- Y2Sc3PuS6 (#12): r²SCAN nearest neighbours (Sc–S) 2.60 Å, nearest neighbours (Y–S) 2.72 Å, nearest neighbours (Pu–S) 2.78 Å
- Ta3Mo (#129): r²SCAN nearest neighbours (Ta–Mo) 2.77 Å, nearest neighbours (Ta–Ta) 2.83 Å
- Ca2RhIr3Si4 (#115): r²SCAN nearest neighbours (Ir–Si) 2.40 Å, nearest neighbours (Rh–Si) 2.40 Å, nearest neighbours (Ca–Ir) 3.14 Å
- K3YSb2Te6 (#12): r2SCAN+rVV10 nearest neighbours (Sb–Te) 3.09 Å, nearest neighbours (Y–Te) 3.10 Å, nearest neighbours (K–Te) 3.48 Å
- Sc8Hf2Zr (C2/m): r²SCAN nearest neighbours (Sc–Sc) 3.10 Å, nearest neighbours (Sc–Hf) 3.16 Å, nearest neighbours (Sc–Zr) 3.18 Å
- Sc4Ni3Au (#166): r²SCAN nearest neighbours (Sc–Ni) 2.65 Å, nearest neighbours (Sc–Au) 2.82 Å
- Rb6PbBr8 (#148): r2SCAN+rVV10 nearest neighbours (Pb–Br) 3.03 Å, nearest neighbours (Rb–Br) 3.41 Å
- C12H9BBr6MoN4O2 (#2): r2SCAN+rVV10 nearest neighbours (Mo–C) 1.92 Å
- Ta3NiC (#63): r²SCAN nearest neighbours (Ta–C) 2.17 Å, nearest neighbours (Ta–Ni) 2.53 Å
- Y2RhIn3 (#25): r²SCAN nearest neighbours (Rh–In) 2.69 Å, nearest neighbours (In–In) 2.81 Å, nearest neighbours (Y–Rh) 2.94 Å, nearest neighbours (Y–In) 3.08 Å
- Na2Ba2B10O17(OH)2 (C2): r²SCAN nearest neighbours (H–O) 0.99 Å, nearest neighbours (B–O) 1.35 Å, nearest neighbours (Na–O) 2.37 Å, nearest neighbours (Ba–O) 2.71 Å
- MgRhPt3 (#63): r²SCAN nearest neighbours (Mg–Pt) 2.70 Å, nearest neighbours (Rh–Pt) 2.72 Å
- PdHCl5 (Cm): r2SCAN+rVV10 nearest neighbours (H–Cl) 1.30 Å, nearest neighbours (Pd–Cl) 2.31 Å
- clinoatacamite Cu2(OH)3Cl: r2SCAN+U nearest neighbours (O–H) 0.97 Å, nearest neighbours (Cu–O) 1.93 Å, nearest neighbours (H–Cl) 2.08 Å
- CsAg2LaCl6 (C2/c): r2SCAN+rVV10 nearest neighbours (Ag–Cl) 2.56 Å, nearest neighbours (La–Cl) 2.74 Å, nearest neighbours (Cs–Cl) 3.32 Å
- VNi6Zn3 (#11): r²SCAN nearest neighbours (V–Ni) 2.39 Å, nearest neighbours (Ni–Ni) 2.42 Å, nearest neighbours (Ni–Zn) 2.44 Å
- Ca2Co2GeC (#71): r²SCAN nearest neighbours (Co–C) 1.75 Å, nearest neighbours (Co–Ge) 2.33 Å, nearest neighbours (Ca–C) 2.58 Å
- FrAmCl6 (#166): r2SCAN+rVV10 nearest neighbours (Am–Cl) 2.52 Å, nearest neighbours (Fr–Cl) 3.66 Å
- Sr2IrGe2 (#12): r²SCAN nearest neighbours (Ir–Ge) 2.47 Å, nearest neighbours (Sr–Ge) 3.16 Å
- Ag4SbSe4 (C2/m): r2SCAN+rVV10 nearest neighbours (Ag–Se) 2.55 Å, nearest neighbours (Sb–Se) 2.81 Å
- Ti2Pt2In (P4/mbm): r²SCAN nearest neighbours (Ti–Pt) 2.64 Å, nearest neighbours (Pt–In) 2.89 Å
- C3H8MgN2O6 (P212121): r2SCAN+rVV10 nearest neighbours (N–H) 1.02 Å, nearest neighbours (H–C) 1.10 Å, nearest neighbours (C–O) 1.25 Å, nearest neighbours (Mg–O) 2.03 Å
- Ca8PdAg2 (Cm): r²SCAN nearest neighbours (Ca–Ag) 3.00 Å, nearest neighbours (Ca–Pd) 3.03 Å
- Mn3O2F4 (#136): r2SCAN+U nearest neighbours (Mn–O) 1.86 Å, nearest neighbours (Mn–F) 1.97 Å
- ScTaPd6 (#123): r²SCAN nearest neighbours (Pd–Pd) 2.75 Å, nearest neighbours (Ta–Pd) 2.75 Å, nearest neighbours (Sc–Pd) 2.79 Å
- LiCeBr5 (#15): r2SCAN+rVV10 nearest neighbours (Li–Br) 2.53 Å, nearest neighbours (Ce–Br) 2.74 Å
- Pd2HfTe3 (P21/m): r2SCAN+rVV10 nearest neighbours (Pd–Te) 2.65 Å, nearest neighbours (Hf–Te) 2.84 Å
- LiCoBr3 (#40): r2SCAN+U+rVV10 nearest neighbours (Co–Br) 2.38 Å, nearest neighbours (Li–Br) 2.64 Å
- Mg2ZnIn (#123): r²SCAN nearest neighbours (Mg–Zn) 2.84 Å, nearest neighbours (In–In) 3.17 Å
- Ta2Ru3Pd3 (Pmmm): r²SCAN nearest neighbours (Ta–Ru) 2.69 Å, nearest neighbours (Pd–Pd) 2.72 Å, nearest neighbours (Ru–Pd) 2.72 Å
- Y6SbSe5 (C2/m): r2SCAN+rVV10 nearest neighbours (Y–Se) 2.83 Å, nearest neighbours (Y–Sb) 2.99 Å
- Ba2Pt6InGa (#166): r²SCAN nearest neighbours (Pt–Ga) 2.47 Å, nearest neighbours (Pt–In) 2.68 Å, nearest neighbours (Ba–Pt) 3.25 Å